First-principles data

GeF3 in No. 4; PBE0; theoretical Eg: 6.30 eV
yttrium titanium tungsten oxide (Y2Ti3WO12) in No. 14; HSE06; theoretical Eg: 4.27 eV
potassium indium chloride (KInCl4) in No. 52; HSE06; theoretical Eg: 5.17 eV
GeSbS2I in No. 11; r2SCAN+rVV10; theoretical Eg: 1.23 eV